the bimolecular gas-phase addition step BCl3 + VOCl3 → V(BCl2O)Cl4 was studied in ωB97M-V//ωB97X-D3(BJ) (remark: not checked against measurements), where its enthalpy of the singlet transition state for step 2 of 2 relative to the separated reactants at 298 K equals 66.1 kJ mol⁻¹.

Within PBE0-D3(BJ)//ωB97X-D3(BJ), the vapor-phase conversion of Co(CH2CHCH2)(CO)3 and SiCl4 into CoCl(CO)3 and SiCl3CH2CHCH2 by exchange of ligands (remark: not checked against measurements) is found to have a H(TS) − H(separated reactants) at 298 K for triplet step 2 of 2 of 75.7 kJ mol⁻¹.